Computed values

V3C2 in Cmcm, Fe substituting for V (4-fold site), 1 in 18 / vdW-DF-cx / D(E) averaged from about 0.4 eV below to about 0.4 eV above EF: 0.599 states/eV per atom
FeNi₆Pd in #187, point defect Pt_Ni (site 1 of 2), 1 in 18 / optB88-vdW / D(E) averaged from about 0.4 eV below to about 0.4 eV above EF: 1.289 states/eV per atom / near-EF spin polarization: -59.34 % / total magnetization of the cell: 20.18 μ_B / max. atomic spin moment ms: 2.882 μ_B
Co₄Fe in #187 / r2SCAN meta-GGA / D(E) averaged from about 0.4 eV below to about 0.4 eV above EF: 0.899 states/eV per atom / near-EF spin polarization: -72.40 % / max. atomic spin moment ms: 2.651 μ_B
TlSe-type GaInSe₂, neutral point defect Heᵢ, 32-atom cell / GGA-PBEsol / D(E) averaged from about 0.4 eV below to about 0.4 eV above EF: 0.131 states/eV per atom